DFT results

[WC] SrB₂MnO₆ (R-3, #148), point defect Se_O, 1/24 substitution (remark: doubtful: it includes the strain energy of another functional's geometry): energy of substitution = 4.7 eV
[optB86b-vdW] MgLaRhSi₂ (I-4m2, #119), point defect Sb_Si, 1/10 substitution (remark: doubtful: it includes the strain energy of another functional's geometry): energy of substitution = 0.0 eV
[DFT-PBEsol] Ba₂LaRuO₆ (R-3, #148), point defect Ti_La, 1/4 substitution (remark: not the ground state): energy of substitution = 0.4 eV
[MACE-MPA-0 (machine-learned potential)] orthorhombic YTiO₃, point defect Mg_Y, 1/8 substitution: energy of substitution = 1.2 eV
[GAM] Np2Ni2In (P4/mbm), Sn substituting for In, 1 in 6 (remark: not the ground state; doubtful: it includes the strain energy of another functional's geometry): energy of substitution = -0.9 eV
[DFT-PBEsol] TiCoAl (P63/mmc), Ga substituting for Al (site 1 of 2), 1 in 12: energy of substitution = 0.0 eV
[DFT (r2SCAN)] Zr₃Al₂O (P4₁32, #213), point defect Cl_O, 1/4 substitution (remark: doubtful): energy of substitution = 4.1 eV
[r2SCAN+SOC] In₆Se₃S₅ (R3m, #160), point defect Cd_In (next to 4 S), 1/12 substitution (remark: doubtful: it includes the strain energy of another functional's geometry): energy of substitution = -0.8 eV
[DFT (r2SCAN)] Pd₂Si (P31m, #157), point defect Ni_Pd (4-fold site), 1/18 substitution: energy of substitution = 0.3 eV
[r2SCAN-L] LaRu₂Sb₂ (Cmme, #67), point defect Pt_Ru (5-fold site), 1/12 substitution (remark: doubtful: it includes the strain energy of another functional's geometry): energy of substitution = -1.2 eV
[SCAN] Zr₂Sn₂S₃Se₅ (P3m1, #156), point defect Te_Se (site 2 of 5), 1/20 substitution (remark: doubtful: it includes the strain energy of another functional's geometry): energy of substitution = 0.9 eV
[hybrid DFT (HSE06)] InGa5P3As3 (Pmm2), Si substituting for As (site 1 of 2), 1 in 6: energy of substitution = 1.9 eV
[mBEEF] Cd₃HgTe₄ (Amm2, #38), point defect S_Te (next to 4 Cd), 1/16 substitution (remark: doubtful: it includes the strain energy of another functional's geometry): energy of substitution = -0.2 eV
[hybrid DFT (HSE06)] GeS₂ (I-42d, #122), point defect Au_Ge, 1/10 substitution (remark: doubtful: it includes the strain energy of another functional's geometry): energy of substitution = 3.8 eV
[rVV10] Sr₅Ge₃ (I4/mcm, #140), point defect In_Ge (8-fold site), 1/12 substitution (remark: doubtful: it includes the strain energy of another functional's geometry): energy of substitution = 0.5 eV
[hybrid DFT (HSE06)] Sn₆CGe₅ (P1, #1), point defect Si_Ge (site 5 of 5), 1/10 substitution: energy of substitution = 0.2 eV